Within RPA@PBEsol, intermetallic MnFe$_2$Al (Fm-3m, no. 225) (remark: not the ground state; doubtful: it includes the strain energy of another functional's geometry) is found to have a formation energy of -0.2 eV/atom.

the aluminum titanium oxide Al$_4$TiO$_8$ (C2/m, no. 12) was studied in HSE06, where its volume equals 10 Å³/atom.